First-principles data

When KCuPO4·H2O (space group P21/c) is calculated with r²SCAN+U, the elastic shear modulus is 16 GPa and the tensile modulus is 40 GPa.
We ran r2SCAN on the (001) surface of Ni2PdP (space group I-4) (no spin) and found that its vacuum work function is 5.0 eV.
When orthorhombic Y₃Rh (011) (space group Pnma, #62) is calculated with r2SCAN, the specific surface energy is 1.1 J m⁻².
We ran HSE06 on Ba3Hf2O7 (space group I4/mmm) and found that its computed bandgap is 5.2 eV.